Simulation summary

compound & symmetry & system & method & remark & ω$_{max}$(Γ) [cm⁻¹] \\
\hline
ordered In$_{0.2}$Al$_{0.8}$N & No. 166 & under biaxial strain of +0.8% in the (0001) plane & r2SCAN meta-GGA & without LO-TO splitting & 804 \\